| crystal | case | functional | remark | harmonic frequency ω [cm-1] |
|---|---|---|---|---|
| hydroxylated (101) face of α-cristobalite SiO2 with 4.9 OH nm⁻² present as single silanols | gain peak (mostly the scissor of CH2 bonded to C and O) in the infrared difference spectrum (after less before, reacting groups only, field normal to the surface, 20 cm-1 line width) of the step O-HfCl3* + glycol → O-HfCl2(OCH2CH2OH)* + HCl (earlier: HfCl4 binds at O-H and loses Cl as HCl), 1.6 nm² cell | r2SCAN+rVV10 | such values missed their lab check in r2SCAN+rVV10; the product may have lower forms | 1487 |